LaCu2Ge2 (space group I4/mmm)
functional: SCAN+rVV10
calculated E_gap: 0.00 eV

K2BaMo2O8 (space group R-3m), +2% uniaxial strain along [1-100]
functional: WC
calculated E_gap: 4.48 eV